Calculated properties

We ran r²SCAN+rVV10 on V$_{5}$Mo$_{3}$(110) in P4/mmm (4.3 Å film) and found that its surface energy γ is 3.12 J m⁻².
When WCo$_{2}$Al(110) in P4/mmm (3.8 Å film) is calculated with WC (remark: doubtful: it includes the strain energy of another functional's geometry), the surface energy γ is 2.92 J m⁻².
When MnP-type NiGe(010) (3.4 Å film) is calculated with r²SCAN, the surface energy γ is 1.34 J m⁻².
When PtPd$_{2}$Au(11$\bar{2}$0) in C2/m (8.3 Å film) is calculated with vdW-DF2 (remark: doubtful: it includes the strain energy of another functional's geometry), the surface energy γ is 1.12 J m⁻².
When the (100) surface of TiTaMn in I4mm (10.6 Å film) is calculated with BEEF-vdW (remark: doubtful: it includes the strain energy of another functional's geometry), the surface energy γ is 2.48 J m⁻².
We ran HSE12s on the (010) surface of MnFeGe in Pmmn (7.5 Å film) (remark: doubtful: it includes the strain energy of another functional's geometry) and found that its surface energy γ is 0.92 J m⁻².
We ran GGA-PBEsol on CrFeCo$_{2}$(100) in I$\bar{4}$m2 (6.9 Å film) (remark: doubtful) and found that its surface energy γ is 3.24 J m⁻².
When MgY$_{3}$Ir$_{2}$(101) in P4/mmm (9.9 Å film) is calculated with r²SCAN+rVV10, the surface energy γ is 1.72 J m⁻².
We ran SOGGA on zircon-type EuCrO$_{4}$(100) (7.3 Å film) (remark: doubtful: it includes the strain energy of another functional's geometry) and found that its surface energy γ is 0.40 J m⁻².
We ran PET-MAD-S 1.6 (machine-learned potential) on CsI$_{4}$(001) in P2$_{1}$/c (20.4 Å film) and found that its surface energy γ is 0.09 J m⁻².
We ran vdW-DF-cx on the (100) surface of PdAu2Sn6 in C2/m (20.2 Å film) (remark: doubtful: it includes the strain energy of another functional's geometry) and found that its surface energy γ is 0.87 J m⁻².
We ran optB88-vdW on the (10-11) surface of Y4Rh2Au in R-3m (8.2 Å film) (remark: doubtful: it includes the strain energy of another functional's geometry) and found that its surface energy γ is 1.37 J m⁻².
When the (110) surface of Mg2La8In in C2/m (10.4 Å film) is calculated with r²SCAN, the surface energy γ is 0.87 J m⁻².
When Hf$_{3}$Zn$_{2}$In(110) in P4/mmm (8.5 Å film) is calculated with r²SCAN+rVV10, the surface energy γ is 1.88 J m⁻².
When Ti$_{4}$VGa$_{5}$(110) in P4/mmm (7.7 Å film) is calculated with GGA-PBEsol, the surface energy γ is 1.67 J m⁻².
We ran GGA-PBEsol on V$_{2}$Fe$_{3}$Al(101) in P4/mmm (10.8 Å film) and found that its surface energy γ is 3.22 J m⁻².
When MgHf$_{2}$Ni$_{4}$Al(10$\bar{1}$0) in P$\bar{3}$m1 (7.1 Å film) is calculated with SevenNet-l3i5 (machine-learned potential), the surface energy γ is 1.98 J m⁻².
We ran GGA-PBEsol on Y$_{6}$CSe$_{3}$S$_{2}$(010) in C2/m (11.6 Å film) and found that its surface energy γ is 1.02 J m⁻².
We ran r²SCAN on TiCuAl$_{2}$(11$\bar{2}$0) in R$\bar{3}$m (4.2 Å film) and found that its surface energy γ is 1.40 J m⁻².
We ran HSE on VO$_{2}$(110) in Cmcm (14.0 Å film) (remark: doubtful: it includes the strain energy of another functional's geometry) and found that its surface energy γ is 1.15 J m⁻².
We ran r²SCAN on Ti$_{4}$MnSe$_{8}$(001) in F$\bar{4}$3m (15.5 Å film) (remark: doubtful) and found that its surface energy γ is 0.25 J m⁻².
We ran r²SCAN on the (001) surface of Mo3Pd2N in P4132 (8.5 Å film) and found that its surface energy γ is 2.74 J m⁻².
When V$_{5}$Au(100) in Cmmm (8.7 Å film) is calculated with MACE-MPA-0 (machine-learned potential), the surface energy γ is 2.12 J m⁻².
When Hf$_{2}$Ni$_{4}$ZnGa(10$\bar{1}$0) in P$\bar{3}$m1 (10.5 Å film) is calculated with vdW-DF3-opt2 (remark: doubtful: it includes the strain energy of another functional's geometry), the surface energy γ is 2.58 J m⁻².